Calculated properties

NaW₄Si₉P₁₅ (P3̄m1, trigonal) by r²SCAN+rVV10 => net magnetic moment μ 0.00 μ_B/atom
Sc₃Hf₂TiC₄ (P3̄m1, trigonal) by r²SCAN => bulk modulus B_0 122 GPa
CaY₂O₂ (I4/mmm, tetragonal) by r²SCAN+rVV10 => formation enthalpy -2.53 eV per atom
Bi3Cu4O4S4 (I4/mmm), (001) surface by r²SCAN+rVV10 => surface energy 0.25 J/m²
CrTi₂N₃ (P4/nmm, tetragonal) by r²SCAN => formation enthalpy -1.56 eV per atom
HfTi₄N (C2/c, monoclinic) by r²SCAN => G-modulus 74 GPa, elastic modulus (E) 189 GPa
ε-Cu3Sn (Pmmn), (010) surface by r²SCAN => workfunction 4.66 eV
Co4Al2CAs (P4mm), (001) surface, slab: large by the study of adsorption in BEEF-vdW (on RPBE's structures) => Bayesian error estimate for the COOH adsorption energy (BEEF-vdW) 0.26 eV, Bayesian error estimate for the HCOO adsorption energy (BEEF-vdW) 0.27 eV, BEEF-vdW ensemble standard deviation of E_ads(COOH) − E_ads(HCOO) 0.23 eV
CaYAlGeO₆ (Ibca, orthorhombic) by r²SCAN => formation enthalpy -3.07 eV per atom
BiScS₃ (Pnma, orthorhombic) by r²SCAN+rVV10 => mean atomic volume 22.2 Å3/atom
GaClF₂ (C2/m, monoclinic) by HSE06+D3 => mean atomic volume 16.2 Å3/atom
Ho₂Te₄O₁₁ (C2/c, monoclinic) by r²SCAN => G-modulus 43 GPa, elastic modulus (E) 106 GPa
Hf₂ZrC₂N (P6₃/mmc, hexagonal) by r²SCAN => G-modulus 189 GPa, elastic modulus (E) 453 GPa
Zr₂Cu₂Ga₃ (Cmcm, orthorhombic) by r²SCAN => average formation energy E_f for a vacancy set 2.01 eV
Ca₇Bi₂SiO₆ (Cmcm, orthorhombic) by r²SCAN => mean surface energy of the equilibrium morphology 0.71 J/m², largest {hkl} Wulff area fraction 48 %, equilibrium morphology flatness 1.94, equilibrium crystal shape (ECS) elongation 1.03, sphericity (Wulff construction) 0.82, energy of formation for a particle 5 nanometres in size -2.457 eV per atom
SrPdO3 (Pnma) by HSE => calculated E_gap 1.29 eV
Li₁₇Zn₁₅N₁₆ (Cmm2, orthorhombic) by r²SCAN => formation enthalpy -0.39 eV per atom
uranyl selenate (P1̄, triclinic), (100) facet by r²SCAN+D4 => surface energy 0.09 J/m²
Hf6(CN2)C2N3 (P-3m1), (01-13) surface by r²SCAN => workfunction 2.85 eV
Mg₁₁BeSnSi₁₁As₂₄ (P1, triclinic), (11̄2) facet by r²SCAN => surface energy 0.75 J/m²
ScGaTe₃ (R3m, rhombohedral) by HSE => calculated E_gap 0.67 eV
Sr4LaBiTe4 (I4/m), neutral Te vacancy by r²SCAN+rVV10 => vacancy-induced change in total magnetic moment 0.00 μ_B
Zr4N5H (I4), (130) surface by RPBE => RPBE adsorption energy of N 0.61 eV
BaPtAs2 (Cmcm), neutral Ba vacancy by r²SCAN => vacancy-induced change in total magnetic moment 0.00 μ_B